1. BeSiAsP (Cc): GW (G0W0@r2SCAN) theoretical smallest direct band-gap energy Eg,dir 1.98 eV, quasi-particle pole strength at the valence band top 0.79, QP weight at the CBM 0.80, theoretical energy gap including spin-orbit interaction 1.93 eV, theoretical smallest direct gap including spin–orbit coupling (SOC) 1.93 eV
2. Au2 Ge1 Pd8 (C2/m): r²SCAN theoretical energy gap including spin-orbit interaction 0.00 eV
3. Hf1 Mg1 Na2 S4 (P2/m): r²SCAN SOC-corrected cohesive energy 4.40 eV/atom
4. Br12 N1 Y7 (R-3): r2SCAN+rVV10 mean Bader charge on yttrium atoms 1.68 e, mean Bader charge on nitrogen atoms -2.39 e, mean Bader charge on bromine atoms -0.78 e
5. Ca2ZnSb2 (Ibam): r2SCAN+rVV10 Fermi-level DOS including spin-orbit effects 0.06 per eV per atom
6. Ag1 Ba1 Zn1 (P-6m2): r²SCAN ρ × λ (worst axis) 18.2 ×10⁻¹⁶ Ω m²
7. Au1 Na1 O4 Pd1 (Imma): r²SCAN Pd–O nearest-neighbor distance 2.00 Å, Au–O nearest-neighbor distance 2.04 Å, Na–O nearest-neighbor distance 2.20 Å
8. Ac1 Cd2 Li1 O4 (Cmcm): r²SCAN CBM effective mass 0.28 m_e